Calculated properties

crystal	symmetry	theory	reflectance (450 nm) [%]	reflectance (550 nm) [%]	reflectance (633 nm) [%]	reflectance (650 nm) [%]
rhodium zinc silicide (Rh₄Zn₃Si)	R-3m	DFT (r2SCAN)	50	50	50	50
intermetallic SrLaAuZn	F-43m	DFT (r2SCAN)	52	66	59	58
intermetallic PdGaSn	F-43m	DFT (r2SCAN)	75	63	55	54
intermetallic Pd₅Cu₂Ag₅	C2/m	DFT (r2SCAN)	52	57	60	60
intermetallic ZnIn₂	Fm-3m	DFT (r2SCAN)	76	86	86	87
intermetallic ZnGa₃Al₃	P6₃/m	DFT (r2SCAN)	96	96	96	96
intermetallic Mg₂TiPd₉	P4/mmm	DFT (r2SCAN)	57	66	67	67
BaSr2Pt2	P4/mbm	DFT (r2SCAN)	43	47	45	48
intermetallic PaIrAl₅	P4/mmm	DFT (r2SCAN)	53	53	58	57
intermetallic Zn₁₁InGa	C2/m	DFT (r2SCAN)	86	85	85	84
Ca2FeAuN	P4/mmm	DFT (r2SCAN)	45	51	42	41
MnCoIr6	P4/mmm	DFT (r2SCAN)	73	70	70	70
CaLaCuGa	F-43m	DFT (r2SCAN)	62	60	53	52
La4CSeS2	P2/m	r2SCAN+rVV10	18	15	22	24
strontium calcium silicide (Sr₂CaSi₂)	Immm	DFT (r2SCAN)	45	50	48	47
lanthanum gold silicide (La₃Au₃Si₂)	Cmcm	DFT (r2SCAN)	46	51	51	52